Simulation summary

When a neutral Au vacancy in Ca2AuAg (space group Fm-3m) (32-atom cell, from the pure elements) is calculated with r²SCAN, the formation energy is 1.8 eV.
When tin-site lead in trigonal SnZrNb2S8 (space group P3m1, #156) (1 in 4) is calculated with LDA, the density of states within about 0.4 eV of the Fermi level is 0.367 states/eV per atom.
When barium-site cesium in cubic BaIrGe (space group P213, #198) (1 in 8) is calculated with LDA, the density of states within about 0.4 eV of the Fermi level is 0.619 states/eV per atom.
When Sb substituting for Ge (site 3 of 6) in SnSiGe2 (space group Pmm2) (1 in 16) is calculated with HSE06, the calculated widest gap near the Fermi level is 0.215 eV and the calculated gap between filled and empty levels is 0.000 eV.
We ran N12 on the (010) surface of Ag2SiSe3 (space group P21/c) (6.9 Å film) (remark: doubtful: it includes the strain energy of another functional's geometry) and found that its surface energy is 0.1 J/m2.
When a (0 0 1) slab of tetragonal Zr2TiO6 (space group P42/mnm, #136) (14.1 Å film) is calculated with HSE06, the surface energy is 2.0 J/m2.
We ran v2-sregTM on a (1 0 0) slab of tetragonal Y3CBi (space group P4/mbm, #127) (10.3 Å film) and found that its work function is 3.0 eV.
We ran HISS on tetragonal Tl2HgSiTe4 (space group I-42m, #121) and found that its calculated smallest direct gap is 0.949 eV and its hole mass (harmonic mean over directions) is 0.363 m_e.
We ran rev-vdW-DF2 on a (1 0 0) slab of orthorhombic Rh5Ge2Si (space group Pbam, #55) (10.7 Å film) and found that its density of states within about 0.2 eV of the Fermi level is 0.697 states/eV per atom.
We ran r²SCAN on zinc-site gallium (site 1 of 3) in trigonal Cd2HgZn3S6 (space group P3m1, #156) (1 in 12) and found that its lattice constant a is 3.983 Å, its lattice constant c is 19.77 Å, its mean distance from the doped site to its 4 nearest neighbours is 2.418 Å and its change in volume per atom is 0.817 %.
We ran MS1 on gallium-site lead in hexagonal PuGa3 (1 in 18) (remark: not the ground state) and found that its density of states within about 0.4 eV of the Fermi level is 1.744 states/eV per atom, its spin polarisation near the Fermi level is 77.50 %, its net spin moment of the cell is 32.29 μB and its largest spin moment on one atom is 5.155 μB.
When palladium-site molybdenum (9-fold site) in pašavaite (Pd3Pb2Te2) (1 in 12) is calculated with HISS, the density of states within about 0.4 eV of the Fermi level is 0.263 states/eV per atom.
When a neutral niobium-site vacancy in cubic NbIr7 (space group Fm-3m, #225) (32-atom cell) is calculated with r²SCAN, the density of states within about 0.4 eV of the Fermi level is 0.758 states/eV per atom.
We ran rev-vdW-DF2 on neutral interstitial silicon in orthorhombic GeSi7 (space group Pmn21, #31) (32-atom cell, Si-rich) (remark: doubtful: it includes the strain energy of another functional's geometry) and found that its formation energy is 3.7 eV.
We ran HSE06+D3 on monoclinic W2S2SeTe (space group Cm, #8) and found that its calculated band gap is 1.4 eV.
We ran PBEsol on a neutral nickel-site vacancy in hexagonal CaNi3Al2 (space group P6/mmm, #191) (36-atom cell) and found that its density of states within about 0.4 eV of the Fermi level is 0.471 states/eV per atom.
When a two-dimensional crystal of Sb6S4Te5 is calculated with rev-vdW-DF2 (remark: doubtful), the ionization energy is 5.3 eV.
When monoclinic SnSeTe (space group C2, #5) is calculated with PBEsol, the mean distance from Sn to its 4 nearest neighbours is 2.720 Å.
When tetragonal Zr2AuAl2 (space group P4/mbm, #127) is calculated with EAM (force field), the elastic constant C11 is 53.61 GPa, the elastic constant C12 is 146.0 GPa, the elastic constant C13 is 97.54 GPa, the elastic constant C33 is 107.5 GPa and the elastic constant C44 is 28.40 GPa.
When Ag2SiTe3 (space group Cc) is calculated with MACE-MPA-0 (machine-learned potential), the volume is 31 Å³/atom.
We ran PBEsol on a slab cut parallel to the (001) plane of NiHfAs2 (about 13 Å thick (on the ordered crystal's own axes), with Sb for the outermost As) and found that its work function is 4.5 eV.
We ran HSE06 on LaAg4Zn (space group F-43m) and found that its density of states within about 0.4 eV of the Fermi level is 0.394 states/eV per atom.
We ran r²SCAN on monoclinic Li2HgSnS3Te (space group Cm, #8) and found that its mean electron effective mass is 0.20 m_e.
We ran SevenNet-l3i5 (machine-learned potential) on Y substituting for Ta in beta-TaNO (space group P21/c) (1 in 8) and found that its substitution energy is 0.5 eV.